{"compound": "Rb2PdO2 (rubidium palladium oxide)", "space_group": "Cmc21, orthorhombic", "method": "r2SCAN0", "calculated bandgap [eV]": 4.2}